Task: estimate the PET-OMat-S (machine-learned potential) result for Rb3AgAu2C6N6 (P-1).
Answer: bulk modulus 10 GPa

Q: What does PBEsol give for alpha-plumbic oxide (100) (film thickness 7.6 Å)?
A: The ionization energy is 7.76 eV.

Task: estimate the r²SCAN+rVV10 result for orthorhombic KCNS (010) (film thickness 9.9 Å).
Answer: surface energy 0.30 J/m2

Q: What does PBEsol give for a two-dimensional crystal of H2MgO2?
A: The lattice constant a is 3.148 Å, the height between the outermost atoms is 3.987 Å and the mean distance from Mg to its 6 nearest neighbours is 2.088 Å.

Task: estimate the PBEsol result for Pb7K2 (No. 164).
Answer: density of states within about 0.4 eV of the Fermi level 0.529 states/eV per atom

Task: estimate the GFN1-xTB (tight binding) result for Ag4Br3Cl (Pm-3m).
Answer: shear modulus (Hill average) 9.60 GPa, Young's modulus (Hill average) 27.21 GPa, energy of mixing from AgBr and AgCl in the Fm-3m structure -4.794 meV/atom, Poisson's ratio (Hill average) 0.417, longitudinal speed of sound in a polycrystal 3.349 km/s and transverse speed of sound in a polycrystal 1.263 km/s

Task: estimate the PBEsol result for ordered KBr0.75Cl0.25 (No. 229).
Answer: volume 29.4 Å³/atom

Q: What does PBE give for ordered ZnSe0.4Te0.6 (No. 160)?
A: The volume is 27.1 Å³/atom.

Task: estimate the PBE result for Zn3CdMg2O6 (No. 157).
Answer: density 4.851 g/cm³, mean distance to the nearest neighbour 2.004 Å, lattice constant a 5.806 Å, lattice constant c 5.315 Å, mean distance from Cd to its 4 nearest neighbours 2.215 Å and mean distance from Mg to its 4 nearest neighbours 1.973 Å

Task: estimate the PBE result for a Sn dopant on an In site (Sn_In) (site 2 of 2) in AlGaIn2N4 (No. 82) (sublattice concentration 1/8) (remark: doubtful: it includes the strain energy of another functional's geometry).
Answer: substitution energy 0.71 eV

Q: What does MACE-MPA-0 (machine-learned potential) give for sodium aurate (100) (No. 12) (film thickness 11.9 Å)?
A: The surface energy is 0.26 J/m2.

Q: What does PET-MAD-S 1.6 (machine-learned potential) give for a P dopant on a Se site (P_Se) in palladium diselenide (No. 205) (sublattice concentration 1/16) (remark: doubtful: it includes the strain energy of another functional's geometry)?
A: The substitution energy is -0.08 eV.